Calculated properties

Sc on Si's site next to Ti on Si's site in 4H-SiC [P63mc] (4H polytype, charge 0, spin 1/2, on the quasi-cubic site of Si and the quasi-cubic site of Si, about C1 symmetry, nucleus: C with 4 Si at 1.90 to 1.93 Å, 3.19 Å from the atom with the most spin) was studied in HSE, where its A(¹³C) principal value (smallest in magnitude) equals 1.79 MHz, its intermediate-magnitude principal value of the ¹³C hyperfine tensor equals 2.19 MHz, its ¹³C hyperfine principal value A<sub>zz</sub> (largest in magnitude) equals 11.7 MHz and its core-polarization contribution to the ¹³C isotropic hyperfine coupling constant equals -3.45 MHz.
The (O<sub>C</sub> + Al<sub>C</sub>) complex in diamond (carbon) (charge -2, spin 1/2, about C1 symmetry, nucleus: C with 3 C at 1.47 to 1.54 Å and 1 Al at 2.21 Å, 2.92 Å from the atom with the most spin) was studied in HSE, where its A(¹³C) principal value (smallest in magnitude) equals 24.6 MHz, its intermediate-magnitude principal value of the ¹³C hyperfine tensor equals 25.0 MHz, its ¹³C hyperfine principal value A<sub>zz</sub> (largest in magnitude) equals 39.2 MHz and its core-polarization contribution to the ¹³C isotropic hyperfine coupling constant equals -4.66 MHz.